Simulation summary

* low-density a-InGaZnO4 (ρ = 5.53 g/cm³), Zn atom (bonded to 4 O; 3.36 Å from the defect) at an O vacancy holding one H (charge -1; as H on metal; the missing O was bonded to 1 Ga and 2 Zn; nearest metals Ga at 1.6 Å, Zn at 2.4 Å, Zn at 2.8 Å, Zn at 3.3 Å and Ga at 3.3 Å): DFT-r2SCAN (remark: such values missed their lab check; a learned potential made the glass; metals trap two of the electrons, and in HSE06 such forms are almost never as stable as charge +1) ⁶⁷Zn quadrupole coupling C_Q (eQV_zz/h) -27.3 MHz, quadrupole asymmetry parameter η 0.75